DFT (PBE) run on Ni3In2Bi2 [C2/m, no. 12], (110) slab, 8.0 Å film finished: DOS within ~0.2 eV of EF = 0.630 states/eV per atom
PET-OMAD-S (machine-learned potential) run on ordered PtS0.5Te0.5 [P2_1/m, no. 11] finished: volume = 20.2 A^3/atom